Simulation summary

We ran r2SCAN+rVV10 on lithium technetium oxide (Li3TcO5) in P21/m and found that its formation energy is -1.84 eV/atom.

We ran DFT-r2SCAN on intermetallic Mg2HfPd2 in I4/mmm and found that its formation energy is -0.59 eV/atom.

We ran DFT-r2SCAN on Ba2Sc2Cu7 in P-3m1 and found that its formation energy is -0.08 eV/atom.

We ran DFT-PBE on intermetallic Sr2ScSn2 in Cmmm and found that its formation energy is -0.62 eV/atom.

When CaSiSe3 in P-1 is calculated with DFT-r2SCAN, the formation energy is -1.19 eV/atom.

When LuRhPo in F-43m is calculated with r2SCAN+rVV10, the formation energy is -0.95 eV/atom.

We ran DFT-r2SCAN on rubidium yttrium oxide (RbYO2) in P63/mmc and found that its formation energy is -2.96 eV/atom.

When NbS2I2 in P-1 is calculated with r2SCAN+rVV10, the formation energy is -0.78 eV/atom.

We ran DFT-r2SCAN on strontium zirconium fluoride (SrZrF6) in Cmme and found that its formation energy is -4.16 eV/atom.

We ran DFT-r2SCAN on Na2SnTeO6 in P6322 and found that its formation energy is -1.68 eV/atom.

We ran DFT-r2SCAN on rhombohedral perovskite LaGaO3 (spin-unpolarized) and found that its formation energy is -2.96 eV/atom.

When cesium platinum germanide (CsPtGe3) in I4mm is calculated with r2SCAN+rVV10, the formation energy is -0.17 eV/atom.

We ran DFT-PBE on CaCuBi in P63/mmc and found that its formation energy is -0.48 eV/atom.

When intermetallic ScPtZn in Pnma is calculated with DFT-r2SCAN, the formation energy is -0.99 eV/atom.

When KSi3P3 in P2/m (spin-unpolarized) is calculated with r2SCAN+rVV10, the formation energy is -0.35 eV/atom.

When ErAl2 in P6/mmm is calculated with DFT-r2SCAN, the formation energy is -0.54 eV/atom.